DFT results

We ran r2SCAN shifted to the HSE06 gap on monoclinic YMo$_2$SbO$_9$ [C2/c, no. 15] and found that its refractive index n for 589 nm light polarised at 59° to the c axis is 2.08, its index of refraction for b-polarized light (589 nm) is 2.09 and its refractive index for 589 nm light polarised at an angle of 26° to the a-axis is 2.12.

We ran r2SCAN on tetragonal Li$_2$Mg$_2$Rh$_2$InGa [P$\bar{4}$m2, no. 115] and found that its unscreened free-carrier plasma energy ħω_p is 6.66 eV, its unscreened plasma energy (minimum over polarisation directions) is 6.59 eV, its position of the lowest plasmon resonance is 13.47 eV, its −ε$_1$/ε$_2$ at 633 nm is 0.74, its opaque-surface solar absorptance α$_{sol}$ is 29 % and its daylight transmission at 10 nm thickness is 38 %.